Simulation summary

1. step from cyclo[CH<sub>2</sub>CHCHCHCHCHCHCH]* and O* (initial state) to cyclo[CCHCH<sub>2</sub>CHCHCHCHCH]* and OH* (final state) on the Rh(100) facet: harmonic transition-state theory on r2SCAN+rVV10//rev-vdW-DF2 (remark: the same calculation in rev-vdW-DF2 missed its lab check on barriers) log10 of the forward rate constant in s⁻¹ (200 °C, per site at unit coverages) 2.0, log10 of the forward rate constant in s⁻¹ (300 °C, per site at unit coverages) 3.8, log10 of the forward rate constant in s⁻¹ (400 °C, per site at unit coverages) 5.1, log10 of the backward rate constant in s⁻¹ (300 °C, per site at unit coverages) 5.3
2. reaction Sc(acac)3* → Sc(acac)2* + acac* on Al/Sc-terminated Al3Sc(111) precovered with 4.9 CH3 per nm², 2.03 nm² cell, acac: acetylacetonate: harmonic transition-state theory on rev-vdW-DF2 (remark: this method missed its lab check on clean surfaces' barriers; DFT didn't follow the whole path; may be too fast, as any rise to the separated fragments isn't counted) log10 of the forward rate constant in s⁻¹ (200 °C) 2.6, log10 of the forward rate constant in s⁻¹ (300 °C) 4.5, log10 of the forward rate constant in s⁻¹ (400 °C) 5.8, log10 of the reaction probability per collision from the gas (300 °C, if the layer doesn't block it) -5.6
3. the reaction Ir(hfac)(CO)2* → Ir(CO)2* + hfac* on Ir(211) precovered with 7.7 NH per nm², 1.82 nm² cell, hfac: hexafluoroacetylacetonate: harmonic transition-state theory on rev-vdW-DF2 (remark: this method missed its lab check on clean surfaces' barriers; an adsorbed state may be short-lived; it may split as it lands; the barrier may be far too high, as the path may not begin at the reactant's lowest pose; DFT didn't follow the whole path; may be too fast, as any rise to the separated fragments isn't counted) log10 of the forward rate constant in s⁻¹ (200 °C) 6.1, log10 of the forward rate constant in s⁻¹ (300 °C) 7.5, log10 of the forward rate constant in s⁻¹ (400 °C) 8.5
4. surface reaction CH<sub>3</sub>OH_ads → CH<sub>3</sub>O_ads + H_ads on Ru(0001) with 5.9 × 10¹⁴ cm⁻² of preadsorbed CH<sub>3</sub>, in-plane cell area 1.02 nm²: harmonic transition-state theory on RPBE//rev-vdW-DF2 (remark: the reactant is unbound in this method, so this means little) log10 of the forward rate constant in s⁻¹ (200 °C) 9.3, log10 of the forward rate constant in s⁻¹ (300 °C) 10.0, log10 of the forward rate constant in s⁻¹ (400 °C) 10.5
5. Ni(CH<sub>3</sub>N(CH<sub>3</sub>)CH<sub>2</sub>CHN(CH<sub>3</sub>)CH<sub>3</sub>)Cl<sub>2</sub>* → NiCl<sub>2</sub>* + CH<sub>3</sub>N(CH<sub>3</sub>)CH<sub>2</sub>CHN(CH<sub>3</sub>)CH<sub>3</sub>* on Ni(111): harmonic transition-state theory on optB88-vdW//rev-vdW-DF2 (remark: the same calculation in rev-vdW-DF2 missed its lab check on barriers; the barrier may be far too high, as the path may not begin at the reactant's lowest pose) log10 of the forward rate constant in s⁻¹ (200 °C) 3.0, log10 of the forward rate constant in s⁻¹ (300 °C) 4.7, log10 of the forward rate constant in s⁻¹ (400 °C) 6.0, log10 of the backward rate constant in s⁻¹ (300 °C, per site at unit coverages) 5.1
6. the reaction Al(N(CH3)2)2F* → Al(N(CH3)2)2* + F* on Al/Ru-terminated RuAl(110): harmonic transition-state theory on rev-vdW-DF2 (remark: this method missed its lab check on barriers) log10 of the forward rate constant in s⁻¹ (200 °C) 1.2, log10 of the forward rate constant in s⁻¹ (300 °C) 3.5, log10 of the forward rate constant in s⁻¹ (400 °C) 5.2, log10 of the backward rate constant in s⁻¹ (300 °C, per site at unit coverages) 11.8, log10 of the reaction probability per collision from the gas (300 °C) 0.0
7. formation of SiHCl<sub>2</sub>* and H* from SiH<sub>2</sub>Cl<sub>2</sub>* on the Co/Si-terminated CoSi(100) slab at an initial coverage of 13.7 Si* per nm², in-plane cell area 1.17 nm²: harmonic transition-state theory on r2SCAN+rVV10//rev-vdW-DF2 (remark: the same calculation in rev-vdW-DF2 missed its lab check on clean surfaces' barriers; the slab's lower magnetic state isn't used) log10 of the forward rate constant in s⁻¹ (200 °C) 7.6, log10 of the forward rate constant in s⁻¹ (300 °C) 8.4, log10 of the forward rate constant in s⁻¹ (400 °C) 9.0, log10 of the backward rate constant in s⁻¹ (300 °C, per site at unit coverages) 0.1, log10 of the reaction probability per collision from the gas (300 °C) -4.1
8. surface step AlH(CH<sub>3</sub>)<sub>2</sub>(ads) → AlH(CH<sub>3</sub>)(ads) + CH<sub>3</sub>(ads) on Al/Ni-terminated NiAl(110) with a preadsorbed CH<sub>3</sub> coverage of 5.3 nm⁻², in-plane cell area 0.94 nm²: harmonic transition-state theory on optB88-vdW//rev-vdW-DF2 (remark: the same calculation in rev-vdW-DF2 missed its lab check on clean surfaces' barriers) log10 of the forward rate constant in s⁻¹ (200 °C) 6.8, log10 of the forward rate constant in s⁻¹ (300 °C) 7.8, log10 of the forward rate constant in s⁻¹ (400 °C) 8.5, log10 of the backward rate constant in s⁻¹ (300 °C, per site at unit coverages) 10.9, log10 of the reaction probability per collision from the gas (300 °C, if the layer doesn't block it) 0.0
9. Al(CH<sub>3</sub>CH(CH<sub>2</sub>)CH<sub>3</sub>)(CH<sub>2</sub>CHCH<sub>2</sub>)* decomposition to Al(CH<sub>3</sub>CH(CH<sub>2</sub>)CH<sub>3</sub>)* and CH<sub>2</sub>CHCH<sub>2</sub>* on aluminum-terminated Ni<sub>2</sub>Al<sub>3</sub>(10-11): harmonic transition-state theory on RPBE//rev-vdW-DF2 (remark: the saddle has no imaginary mode on a rigid slab; the barrier may be too low, as DFT didn't follow the whole path) log10 of the forward rate constant in s⁻¹ (200 °C) 11.9, log10 of the forward rate constant in s⁻¹ (300 °C) 12.0, log10 of the forward rate constant in s⁻¹ (400 °C) 12.0, log10 of the backward rate constant in s⁻¹ (300 °C, per site at unit coverages) 5.4
10. AlH<sub>3</sub>Cl* → AlH<sub>3</sub>* + Cl* on D0₂₃-ZrAl<sub>3</sub>(110), Al-terminated: harmonic transition-state theory on RPBE//rev-vdW-DF2 log10 of the forward rate constant in s⁻¹ (200 °C) 11.3, log10 of the forward rate constant in s⁻¹ (300 °C) 11.6, log10 of the forward rate constant in s⁻¹ (400 °C) 11.8, log10 of the backward rate constant in s⁻¹ (300 °C, per site at unit coverages) 8.0
11. the reaction Ta(NH3)F5* → TaF5* + NH3* on N-terminated ε-TaN(10-11): harmonic transition-state theory on RPBE//rev-vdW-DF2 log10 of the forward rate constant in s⁻¹ (200 °C) 8.8, log10 of the forward rate constant in s⁻¹ (300 °C) 9.8, log10 of the forward rate constant in s⁻¹ (400 °C) 10.6, log10 of the backward rate constant in s⁻¹ (300 °C, per site at unit coverages) 4.6
12. reaction Al(N(CH3)2)3* → Al(N(CH3)2)2* + N(CH3)2* on Al/Cu-terminated η2-CuAl(001) (axes b < c < a): harmonic transition-state theory on r2SCAN+rVV10//rev-vdW-DF2 (remark: the same calculation in rev-vdW-DF2 missed its lab check on barriers) log10 of the forward rate constant in s⁻¹ (200 °C) 2.2, log10 of the forward rate constant in s⁻¹ (300 °C) 4.2, log10 of the forward rate constant in s⁻¹ (400 °C) 5.6, log10 of the backward rate constant in s⁻¹ (300 °C, per site at unit coverages) 3.7, log10 of the reaction probability per collision from the gas (300 °C) 0.0
13. reaction Ni(EtCp)2* → Ni(EtCp)* + (EtCp)* on Ni/Si-terminated NiSi(111) precovered with 2.6 N(CH3)2 per nm², in-plane cell area 1.54 nm²: harmonic transition-state theory on rev-vdW-DF2 (remark: this method missed its lab check on clean surfaces' barriers; a lower path may have been missed; only an estimate, as no saddle converged; may be too fast, as any rise to the separated fragments isn't counted) log10 of the forward rate constant in s⁻¹ (200 °C) -2.3, log10 of the forward rate constant in s⁻¹ (300 °C) 0.4, log10 of the forward rate constant in s⁻¹ (400 °C) 2.2
14. the reaction TiCp2* → Ti(Cp)* + (Cp)* on Si-terminated C49-TiSi2(021) (axes a < c < b): harmonic transition-state theory on optB88-vdW//rev-vdW-DF2 (remark: the same calculation in rev-vdW-DF2 missed its lab check on barriers; the surface itself rearranges) log10 of the forward rate constant in s⁻¹ (200 °C) 6.0, log10 of the forward rate constant in s⁻¹ (300 °C) 7.4, log10 of the forward rate constant in s⁻¹ (400 °C) 8.4
15. reaction Al(EtCp)(CH3)2* → Al(CH3)2* + (EtCp)* on Al/Co-terminated CoAl(110): harmonic transition-state theory on rev-vdW-DF2 (remark: this method missed its lab check on barriers; an adsorbate's ring lies on the surface, and has nearly left its metal; only an estimate, as no saddle converged) log10 of the forward rate constant in s⁻¹ (200 °C) 11.2, log10 of the forward rate constant in s⁻¹ (300 °C) 11.7, log10 of the forward rate constant in s⁻¹ (400 °C) 12.1
16. the reaction Si2Cl6* → 2 SiCl3* on Co/Si-terminated CoSi2(110): harmonic transition-state theory on RPBE//rev-vdW-DF2 (remark: DFT didn't follow the whole path; the reactant is unbound in this method, so this means little) log10 of the forward rate constant in s⁻¹ (200 °C) 5.0, log10 of the forward rate constant in s⁻¹ (300 °C) 6.2, log10 of the forward rate constant in s⁻¹ (400 °C) 7.1